DFT results

formula  space group  case  theory  remark  result
Ti₃CrAl₂C₂  P3m1, No. 156  neutral Al vacancy (VAl) (next to 6 Al, 3 Cr and 3 Ti), calculated in a cell of 32 atoms  HSEsol  -  density of states within about 0.4 eV of the Fermi level 0.271 states/eV per atom; spin polarisation near the Fermi level 1.65 %; net spin moment of the cell 7.786 μB; largest spin moment on one atom 2.187 μB
Al₃InO₆  C2/m, No. 12  -  PBEsol  -  static dielectric constant 14.5
MgNi₃  P6₃/mmc, No. 194  -  PBEsol  -  net magnetic moment 0.29 μB/atom
ZrVS4  Pc  (010) surface, 18.1 Å film  HSE06  -  computed band gap 0.50 eV
Zn₇S₂Te₅  R3m, No. 160  neutral S vacancy (VS) (site 2 of 2), 42-atom host supercell, chemical potentials taken from the elemental phases  BEEF-vdW  doubtful: it includes the strain energy of another functional's geometry  formation energy 3.03 eV
Y₆PtTe₃S₂  C2/m, No. 12  Se atom occupying a Te lattice site (SeTe) (site 1 of 2), 1 out of 12  r2SCAN  -  density of states within about 0.4 eV of the Fermi level 0.421 states/eV per atom
Ta₄CuGa  I422, No. 97  neutral Ta vacancy (VTa), 24-atom host supercell, chemical potentials taken from the elemental phases  r2SCAN+SOC  doubtful: it includes the strain energy of another functional's geometry  formation energy 3.79 eV
Mg₂YPd₃  P4/mmm, No. 123  neutral O at an interstitial site (Oᵢ), 24-atom host supercell, chemical potentials taken from the elemental phases  LDA  doubtful: it includes the strain energy of another functional's geometry  formation energy -4.93 eV
MgCd₃ZnS₃Se₂  Cm, No. 8  -  r2SCAN  -  computed band gap 1.76 eV
Ti₅Pt₃Ni₂Ge₅  C2, No. 5  -  optB88-vdW  -  computed widest gap near the Fermi level 0.681 eV; computed gap between filled and empty levels 0.681 eV
L12 MnNi3  Pm-3m  (311) surface, 4.2 Å film  PBEsol+DMFT  -  largest lasting moment of a d shell in the paramagnet 3.886 μB; largest instantaneous moment of a d shell 3.975 μB
Ga₃B₅In₄P₈As₄  C2, No. 5  -  PET-OMat-S (machine-learned potential)  -  bulk modulus 86 GPa
RhCo5Al6  P4/mmm  Sn substituting for Al (site 1 of 3), 1 in 24  PBEsol  -  density of states within about 0.4 eV of the Fermi level 0.492 states/eV per atom; spin polarisation near the Fermi level 2.57 %; net spin moment of the cell 0.684 μB; largest spin moment on one atom 0.178 μB
InGaPSb  Pmm2, No. 25  (100)-oriented surface, 18.9 Å thick film  r2SCAN  -  ionization energy 4.63 eV
CaAgBi  Cmc2₁, No. 36  Mg atom occupying an Ag lattice site (MgAg), 1 out of 8  LDA  doubtful: it includes the strain energy of another functional's geometry  substitution energy 0.34 eV
MgNiP  P4/nmm, No. 129  (100)-oriented surface, 11.3 Å thick film  PBEsol+DMFT  -  largest lasting moment of a d shell in the paramagnet 0.102 μB; largest instantaneous moment of a d shell 0.958 μB; mass enhancement of the quasiparticles 1.248
Pt₃Ag₇  Pmm2, No. 25  (110)-oriented surface, 9.2 Å thick film  HSE06  doubtful  density of states within about 0.2 eV of the Fermi level 0.283 states/eV per atom
ScIn6GaN8  C2/m  neutral N interstitial, 32-atom cell, from the pure elements  r2SCAN  -  formation energy 2.45 eV
HfS₂Cl₂  C2/m, No. 12  -  r2SCAN+D3(BJ)  doubtful  mean electron effective mass 1.21 m_e
GaAlPSb  P2/m, No. 10  -  r2SCAN  -  formation energy -0.12 eV/atom
ZrPt₆Sn  P4/mmm, No. 123  Si atom occupying a Sn lattice site (SiSn), 1 out of 4  r2SCAN  -  density of states within about 0.4 eV of the Fermi level 0.300 states/eV per atom
Ag₂AlTe₃  Cc, No. 9  (010)-oriented surface, 19.9 Å thick film  HSE06  -  density of states within about 0.2 eV of the Fermi level 0.514 states/eV per atom
TiTa3NbC5  Cm  neutral C vacancy (next to 1 Nb and 5 Ta), 30-atom cell, from the pure elements  HSE06  doubtful: it includes the strain energy of another functional's geometry  formation energy 0.46 eV
PtNi₅  P4/mmm, No. 123  (101)-oriented surface, 12.5 Å thick film  r2SCAN  -  work function 4.50 eV
Ca₂YAu₃  Cmmm, No. 65  -  HSE06  doubtful: it includes the strain energy of another functional's geometry  formation energy -0.78 eV/atom
ScPd₂In₂  P3̄m1, No. 164  neutral Sc-on-In antisite (ScIn), calculated in a cell of 30 atoms  mBEEF  -  density of states within about 0.4 eV of the Fermi level 0.370 states/eV per atom
Sc₃C₂Sb  P6₃/mmc, No. 194  Hf atom occupying a Sc lattice site (HfSc) (3-fold site), 1 out of 18  PBEsol  doubtful: the cells may differ in a second way, such as a distortion that only some of them made, so their differences needn't come from the stated change  density of states within about 0.4 eV of the Fermi level 0.445 states/eV per atom
RbK₂Bi  P6̄m2, No. 187  (112̄0)-oriented surface, 9.3 Å thick film  HISS+SOC  doubtful: the k-mesh, or the interpolation on it, may be too coarse  ionization energy 2.84 eV
Mg₃Sn₅O₈  Cmm2, No. 35  two-dimensional (2D) nanosheet, 1L nanosheet  HSE06+D3  -  computed band gap 2.88 eV
Cs₂KIrF₆  Fm3̄m, No. 225  (110)-oriented surface, 6.4 Å thick film  optPBE-vdW  -  electron affinity 2.41 eV
perovskite YRuO₃  -  (001)-oriented surface, 7.7 Å thick film  HSE06  doubtful  electron affinity 4.02 eV
ZrNb₂MoS₈  Imm2, No. 44  neutral S vacancy (VS) (site 4 of 4), calculated in a cell of 24 atoms  rVV10  -  mean outward shift of the defect site's first shell of neighbours 0.147 Å; largest shift of a host atom 0.371 Å